DFT results

Task: estimate the rev-vdW-DF2 result for the (110) surface plane of TiNb2CN2 [I4mm, No. 107] (4.4 Å film).
Answer: DOS within ~0.2 eV of EF 0.587 states/eV per atom

Q: What does DFT-PBEsol give for LaYAl2O6 [R32]?
A: The max. Γ phonon freq. (computed cell) is 746.6 cm-1.

Q: What does DFT-PBE give for an ultrathin sheet of ScInSb2Te6 (remark: doubtful)?
A: The IP is 4.78 eV.

Task: estimate the PET-OMat-S (machine-learned potential) result for the (11-20) surface plane of LiNbO2 (lithium niobite) [P6_3/mmc, No. 194] (7.3 Å film).
Answer: specific surface energy 1.96 J m⁻²

Task: estimate the WC result for As_{Si} (next to 5 Si and 5 W) in TaW3Si8 [Fmmm, No. 69] (1 in 16).
Answer: DOS within ~0.4 eV of EF 0.216 states/eV per atom

Task: estimate the PBE+D3(BJ) result for an ultrathin sheet of Al2InGaTeSe3 [Cm, No. 8] (2 layers) (remark: doubtful).
Answer: IP 5.66 eV

Task: estimate the DFT-r2SCAN result for the (001) surface plane of rock-salt hafnium mononitride [Fm-3m, No. 225] (18.0 Å film) (remark: doubtful: it includes the strain energy of another functional's geometry).
Answer: specific surface energy 1.65 J m⁻²

Q: What does MACE-MPA-0 (machine-learned potential) give for S substituting for N (next to 3 Si) in Sn3Si3N8 [P-6] (1 in 16)?
A: The substitution energy E_sub is 1.91 eV.

Q: What does DFT-PBEsol give for the (110) surface plane of TiMo6 [C2/m, No. 12] (8.6 Å film)?
A: The specific surface energy is 3.32 J m⁻².

Task: estimate the DFT-PBEsol result for a neutral As-on-Al antisite (next to 4 Sb) in In4Al4As3Sb5 [Cm] (48-atom cell, from the pure elements).
Answer: ΔEf 1.44 eV

Q: What does DFT-PBEsol give for the (10-10) surface plane of wurtzite magnesium sulphide [P6_3mc, No. 186] (7.0 Å film)?
A: The specific surface energy is 0.57 J m⁻².

Task: estimate the PET-MAD-S 1.6+D3(BJ) (machine-learned potential) result for In4Se3S [C2/m, No. 12].
Answer: volume 28.7 Å3/atom